Simulation summary

Compound & Space group & System & Theory & Remark & Result \\
\hline
WSi2 & I4/mmm & C11b-type structure, fully relaxed shear deformation in the (110)[1-11] system & r2SCAN meta-GGA & - & stiffness of the softest long-wavelength acoustic wave (at 21% shear strain) 37.3 GPa \\
RuAl & Pm-3m & pure shear stress on the (110) plane in the [1-11] direction & r2SCAN meta-GGA & past the first instability in r2SCAN & stiffness of the softest long-wavelength acoustic wave (at 21% shear strain) 34.1 GPa; stiffness of the softest long-wavelength acoustic wave (at 24.5% shear strain) 10.6 GPa \\